formula & symmetry & system & theory & outer atoms move out from slab middle (Sn) [Å] & outer atoms move out from slab middle (O) [Å] \\
\hline
tetragonal perovskite O$_3$SnTi & P4mm & (100) facet, terminated by a half layer of SnO, with TiO$_2$ beneath & r2SCAN & -0.10 & -0.18 \\